Simulation summary

* B20 MnSi(001) surface (P2_13), 9.0 Å thick film: DFT (LDA) (remark: doubtful: it includes the strain energy of another functional's geometry) surface formation energy 2.8 J/m2
* orthorhombic SrHfO3(001) surface (Pnma), 8.6 Å thick film: SevenNet-l3i5 (machine-learned potential) surface formation energy 1.2 J/m2
* GaAlN2, (11-20) film, about 8 Å thick: PW91 EA 3.6 eV
* cubic RbCdF3, neutral Vac(F), 40-site supercell, all Δμ = 0 relative to the elemental phases: SevenNet-0 (machine-learned potential) E_form 3.2 eV